At the r²SCAN level, a Cr dopant on a Ti site (Cr_Ti) in anatase titanium dioxide (space group I4_1/amd) (spin magnetic moments of 2 and 3 μB in charge states 0 and -1, respectively) shows a mass-weighted displacement ΔQ between charge states 0 and -1 of 1.64 amu^½ Å and a largest single-atom relaxation between charge states 0 and -1 of 0.11 angstrom.
At the r2SCAN molecular dynamics level, the recoil ejection of O from the surface of initially adsorbate-free Al(110) slab with O added at an areal density of 6.7 nm⁻² (outermost O atom with 2 O-Al bonds to the surface, 10.56 eV recoil along the outward surface normal, 0.90 nm² cell, 0 K, single trajectory) shows a peak pull-back force F_max(O) of 6.89 eV/Å, an outward normal displacement of O at peak force of 0.62 angstrom, an off-normal flight angle at the point of O escape of 10 deg, an E∥ of O as it clears the surface of 0.04 eV, a total kinetic energy of the slab atoms at the moment the O comes clear of 0.59 eV and a displacement of the most displaced slab atom as the oxygen atom clears the surface of 0.45 angstrom.
According to LDA on rescaled PBEsol geometries, the crystal surface cut parallel to the (5 3 -1) plane of Ir (iridium) (space group Fm-3m) (unreconstructed (110) vicinal) (remark: not checked against measurements) has an electron work function of 5.37 eV.
According to TASK on r2SCAN geometries, Mo-doped rutile GeO2 (P42/mnm) with 4.17% of the Ge sites substituted (1.5×10²¹ cm⁻³) (periodic dopants in charge state q = 0, undoped lattice parameters from r2SCAN, w/o SOC) (remark: not checked against measurements) has a calculated mean position of the third-lowest in-gap impurity band in the majority-spin channel above Ev of 2.84 eV, a calculated bottom of the third-lowest majority-spin impurity band in the gap (above the valence band edge) of 2.82 eV, a calculated top of the third-lowest majority-spin impurity band in the gap (above the valence band edge) of 2.86 eV, a filling of the third-lowest majority-spin impurity band in the gap of 0.0 %, a share on Mo of the third-lowest majority-spin impurity band in the gap of 76 % and a share on Mo's neighbors of the third-lowest majority-spin impurity band in the gap of 20 %.
According to HSE06 on r2SCAN geometries, a Zn atom (bonded to 4 O at 1.91 to 2.03 Å) in amorphous 2:1:2 indium-gallium-zinc oxide (defect-free quenched configuration #7) (remark: such values missed their lab check; a learned potential made the glass) has a ⁶⁷Zn quadrupolar coupling constant C_Q of 28.4 MHz.
According to HSE06 ΔSCF, a Si atom (bonded to 3 O at 1.63 to 1.64 Å and 1 N at 1.72 Å; bonded to the added O; 2.7 Å into the amorphous Si4O5N2 from the interface) at an N dangling bond (backed by two Si) with O in place of the N (charge 0; 3.6 Å into the amorphous Si4O5N2 from the interface) in a stack of Si4O5N2 film on the Si(001) substrate (remark: atoms' shifts narrowly missed their lab check; one small model of the interface; the frozen core made Si's shifts 12% too large in test molecules; includes this model's interface dipole) has a Si 2p BE shift (zero at the mean line inside defect-free Si) of 3.38 eV.
At the HSE06 level, a Be dopant on a Mo site (Be_Mo) in hexagonal molybdenum ditelluride (remark: a charge may not be stable) shows an upper limit of the stable charge-state range of 1 e.
At the r2SCAN ΔSCF level, an O atom (of a hydroxyl; neighbours Ga at 1.93 Å (which has 4 O), In at 2.15 Å (5 O), In at 2.52 Å (6 O); H at 0.996 Å; 1.0 Å from the defect) at an O vacancy holding two H (charge +2; as one H on metal and a hydroxyl; the missing O was bonded to 3 In and 1 Ga; nearest metals In at 2.1 Å, In at 2.2 Å, Ga at 2.4 Å, In at 2.4 Å and Ga at 3.7 Å) in amorphous 3:2:1 indium-gallium-zinc oxide (remark: a learned potential made the glass; without the cell's charged background, about 0.2 eV higher per unit of positive charge) shows an O 1s core-level binding energy shift relative to the O average in the defect-free film of 1.50 eV.
According to LDA, a perovskite cell of 8 PbTiO3 units with 2 of its titanium atoms replaced by zirconium (single stress-free SQS, space group P4mm, pseudocubic axes a ≤ b ≤ c, single-domain response at 0 K and constant strain) (remark: the same calculation in r2SCAN+rVV10 missed its lab check; functionals give different forms of the perovskite cell; the cell is polar, so this may be a frozen ferroelectric's response) has a relative permittivity εr in the b direction from the D–E chord between ±1 MV/cm of 151, an induced polarization ΔP along b at E = 1 MV/cm of 13.28 μC/cm² and a b-axis energy storage density (ESD) at 1 MV/cm of 6.42 J/cm³.
According to r2SCAN on HSE06 geometries, a Si dopant on an Al site paired with a Zn dopant on an Al site (Si_Al–Zn_Al) in sapphire (aluminum oxide) (charge -1, spin 1/2, about C1 symmetry, nucleus: O with 1 Si at 1.74 Å and 3 Al at 1.88 to 2.09 Å, 1.74 Å from the atom with the most spin) (remark: this charge is never the stable one; in a test radical the isotropic part was over 25% off the all-electron value) has an a_iso(¹⁷O) of -99.9 MHz and an anisotropic ¹⁷O hyperfine coupling constant b (A∥ = a + 2b) of -7.40 MHz.
At the r2SCAN+rVV10 level, rock salt Al0.75Sc0.25N with Ca on 4.17% of the cation sites and Hf on 4.17% of the cation sites (stress-free, one quasi-random Al32Sc12Hf2Ca2N48 cell) shows an average QTAIM atomic charge of Al of 2.52 e, an average QTAIM atomic charge of Sc of 1.89 e, an average QTAIM atomic charge of Ca of 1.36 e, an average QTAIM atomic charge of Hf of 2.42 e and an average QTAIM atomic charge of N of -2.31 e.
According to HSE06 ΔSCF on r2SCAN geometries, a Hf dopant on an Y site paired with a Si dopant on an Y site (Hf_Y–Si_Y) in cubic yttria (space group Ia-3) (charge 0, on the Y site with 6 O at 2.25 to 2.33 Å, atom: O with 1 Hf at 2.05 Å and 2 Y at 2.17 to 2.19 Å, 2.1 Å from the defect) (remark: such values missed their lab check) has a ΔEB(O 1s) relative to the perfect crystal of -0.36 eV.
At the HISS level, a Ga dopant on an Al site paired with a missing N atom (Ga_Al–v_N) in AlN (aluminum nitride) (spin magnetic moments of 0 and 1 μB in charge states +1 and 0, respectively) (remark: such values missed their lab check) shows an Eem for electron capture at q = +1 (vertical, if radiative) of 1.03 eV, a vertical photoionisation energy for electron release from charge state 0 of 2.89 eV, a vertical emission energy for radiative capture of a hole by the defect in charge state 0 of 3.72 eV and a vertical absorption energy for exciting a valence band electron to the defect at charge +1 of 5.58 eV.
At the r²SCAN level, a Ga atom (bonded to 4 O; 1.84 Å from the defect) at an O vacancy (charge +2; the missing O was bonded to 1 Ga and 3 Zn; nearest metals Ga at 1.8 Å, Zn at 2.0 Å, Zn at 2.3 Å, Zn at 2.5 Å and Ga at 2.9 Å) in amorphous 1:1:4 indium-gallium-zinc oxide (remark: such values missed their lab check; a learned potential made the glass) shows a gallium-71 quadrupolar coupling C_Q of -23.2 MHz and an EFG asymmetry parameter η of 0.80.
According to HSE06, a Sn dopant on a Hf site paired with an Y dopant on a Hf site (Sn_Hf–Y_Hf) in monoclinic hafnia (space group P2_1/c) (charge 0, spin 1/2, about C1 symmetry, nucleus: O with 3 Hf at 2.16 to 2.20 Å and 1 O at 2.23 Å, with the most spin) has an atomic p spin population ρp (PAW sphere) of 0.505 electrons.
According to DD-PBE0 on r2SCAN geometries, an extra Sn atom in organosilicate glass (SiCOH) with one methyl group to three Si (net charge 0, mean of the cells) (remark: not checked against measurements; the glass is a bond-switching model; an electronic state is unsure) has an overall barrier to travel 10 Å from the most stable position of 2.30 eV.